An O atom (bonded to 1 In, 1 Ga and 1 Zn; 2.77 Å from the defect) at an O vacancy holding one H (charge +1; as H on metal; the missing O was bonded to 1 In, 1 Ga and 2 Zn; nearest metals Ga at 1.9 Å, Zn at 2.0 Å, In at 2.1 Å, Zn at 2.6 Å and Ga at 3.5 Å) in amorphous InGaZnO4 generated with a cooling rate of 270 K/ps was studied in r2SCAN (remark: not checked against measurements; a learned potential made the glass; without the cell's charged background, about 0.2 eV higher per unit of positive charge; with the core hole its sign may differ), where its initial-state O 1s core-level shift (CLS) from the mean O binding energy in the defect-free film equals -0.60 eV and its defect-induced initial-state shift in the O 1s binding energy of the same atom equals -0.03 eV.
Within r²SCAN + transition-state theory with r²SCAN vibrations, a vacant Si site on the Si-terminated (011) facet of IrSi (structure type MnP) (most stable termination, unreconstructed) (remark: this method missed its lab check on pure metals' adatoms; the perfect crystal would probably distort at 0 K; the crystal distorts easily, so it may depend on the cell) is found to have a log10 of the surface-defect hopping diffusivity in cm²/s at 300 °C, transverse to [100] of -15.5.
the gas-phase electron-impact dissociative ionization SnHF + e⁻ → H⁺ + SnF + 2e⁻ was studied in B2GP-PLYP-D3(BJ)//ωB97X-D3(BJ) (remark: not checked against measurements), where its minimum energy thermochemically required for the reaction at 0 K equals 16.03 eV.
the tetragonal (P42/nmc) phase of ZrO2 doped with Sr on 3.12% of cation sites, with 1.56% of the O sites vacant for charge compensation (εxx = εyy = 0% referred to the polar phase's (111) plane, this phase's own lowest-energy orientation, one SQS realization, Zr31SrO63) was studied in HSE06 on r²SCAN+rVV10 geometries (remark: not checked against measurements), where its highest occupied energy level vs. that of the ferroelectric Pca2_1 film, aligned on the anions equals -0.03 eV and its ΔEC relative to the polar Pca21 film (aligned at the anions) equals 0.45 eV.
Within rev-vdW-DF2, the dissociation of adsorbed Ni(CO)4 into adsorbed Ni(CO)3 and CO on mixed Al/Ni-terminated NiAl(110) precovered with 12.8 aluminum atoms per nm² (lateral cell area: 0.94 nm²) (remark: the saddle has no imaginary mode on a rigid slab; the surface itself rearranges) is found to have a stretched Ni-C bond length in the TS geometry (bond breaking) of 2.85 Å and a ΔZPE‡ (forward) of -0.01 eV.
Within HSE06, B on Al's site in alpha-Al2O3 (R-3c) (with the pure elements as reservoirs) (remark: not checked against measurements) is found to have a formation energy (EF = Eg/2) of 3.53 eV, a defect charge state q (EF at midgap) of 0.00 e, a formation energy (charge +3, Fermi level at VBM) of 2.05 eV, a formation energy (charge +2, Fermi level at VBM) of 2.28 eV, a formation energy (charge +1, Fermi level at VBM) of 2.61 eV and a formation energy (charge 0, Fermi level at VBM) of 3.53 eV.
Within r2SCAN, diffusion of the N vacancy along the (11-21) twin boundary in WC-type TaN (remark: not checked against measurements) is found to have an activation energy for migration along [1-100] of 3.24 eV, an activation energy for migration along [11-2-6] of 3.60 eV, a migration barrier along the easiest direction, referenced to bulk of -1.07 eV and a migration barrier in the easiest direction minus the bulk's, plus the segregation energy of -2.54 eV.
monolayer HfS2 on a polar monolayer of α-In2Se3-type Ga2S3 (1×1 on 1×1 cells, the polar layer strained to fit, the polar layer's dipole towards HfS2, which lies on its fourfold side) was studied in optB86b-vdW (remark: not checked against measurements), where its interlayer binding energy per unit area equals 20.85 meV/Å², its van der Waals gap (distance between facing atomic planes) equals 3.010 Å and its electric potential of the vacuum above relative to the vacuum below equals 1.383 V.
Within rev-vdW-DF2, the surface reaction Al(CH3CH(CH2)CH3)Cl2(ads) → AlCl2(ads) + CH3CH(CH2)CH3(ads) on the Al termination of Al3Ti(110) (remark: the saddle has no imaginary mode on a rigid slab) is found to have a stretched Al-C bond length in the TS geometry (bond breaking) of 2.15 Å, a Bader charge on the adsorbate in the transition state (net) of -1.21 e and a ΔZPE‡ (forward) of -0.02 eV.
An O atom (bonded to 3 In and 1 Zn; 3.08 Å from the defect) at an O vacancy (charge 0; the missing O was bonded to 1 In and 2 Zn; nearest metals In at 1.8 Å, Zn at 1.8 Å, Zn at 2.2 Å, Zn at 2.8 Å and In at 3.4 Å) in amorphous In-Ga-Zn-O (In:Ga:Zn = 1:1:2) was studied in LAK on r²SCAN geometries (remark: such values missed their lab check; a learned potential made the glass), where its ¹⁷O quadrupolar coupling constant C_Q equals 3.82 MHz.
Within ωB97M-V/SMD//B3LYP-D4 with no outer waters, the aqueous conversion of [TeO2F2(OH)2]²⁻ (octahedral, singlet) to [TeO3F2]²⁻ (trigonal bipyramidal, singlet) (balanced with H2O(l)) (remark: not checked against measurements) is found to have a standard Gibbs energy difference (products − reactants) at 25 °C of 0.0 kJ mol⁻¹.
Within HSE06 (partly with r²SCAN force constants) + T-matrix and Boltzmann transport, S_{C} in 3C-carborundum (F-43m, no. 216) (defects of charge +2, ignoring scattering from mobile carriers) (remark: the same calculation in r2SCAN missed its lab check on dopants that give free carriers; the defect's scattering is probably a little low; may not be converged in the phonon mesh) is found to have a defect concentration giving ΔκL/κL,0 = −10% at 300 K of 9e+18 cm^-3 and a defect concentration giving ΔκL/κL,0 = −50% at 300 K of 2.2e+20 cm^-3.
Within transition-state theory on optB88-vdW//r²SCAN+rVV10, the reaction O-H* + Ru(tmm)(CO)3 → O-Ru(CO)3(tmm·H)* (Ru(tmm)(CO)3 = tricarbonyl(trimethylenemethane)ruthenium) at a full inhibitor layer of aniline (bound by aniline → C6H6N* + H*; 1.4 per nm²) on dried amorphous SiO2 surface exposing strained Si sites (free OH density 1.4 nm⁻²) (at a gas pressure of 10 Pa, in a 1.45 nm² simulation cell) (remark: not checked against measurements; a higher saddle may lie on the way; an unconfirmed saddle; one patch of a glass that a learned potential made; the product can fall back, so it assumes a further step that takes 1 s; the slab has a lower form; with estimated vibrations) is found to have a log10(r_net / s⁻¹) per site at 150 °C, competing reactions neglected of -5.8, a log10(r_net / s⁻¹) per site at 250 °C, competing reactions neglected of -7.2 and a log10(r_net / s⁻¹) per site at 350 °C, competing reactions neglected of -8.3.
Within r²SCAN+rVV10, ZrO2 in the tetragonal P42/nmc structure with Al replacing 6.25% of the cations and F replacing 3.12% of the anions (zero pressure, one Zr30Al2O62F2 SQS) (remark: not checked against measurements) is found to have a computed Eg (counting any defect levels) of 4.6 eV.
The Frank partial bounding an intrinsic stacking fault in cubic aluminium arsenide (F-43m, no. 216) (b = 1/3⟨111⟩, line direction ⟨110⟩, stacking fault on (111), lowest-energy core structure found, dislocation dipole array with core separation 17 Å) was studied in r2SCAN (remark: not checked against measurements), where its most acute bond angle at the arsenic core equals 76 degrees, its upper limit of the bond-angle range at the As core equals 139 degrees, its (ΔV/V_bulk)_min of the atomic Voronoi cells at the As core equals -6.7 % and its upper limit of the per-atom Voronoi volume change with respect to the perfect crystal, As core equals 17.5 %.
Within r2SCAN, interstitial O at the Σ11 (113)[1-10] symmetric tilt grain boundary in fluorite CoSi2 (1.07 solute atoms per nm²) (remark: not checked against measurements) is found to have an E_seg at the most stable site vs. the same site type in bulk CoSi2 (negative if bound) of -1.16 eV.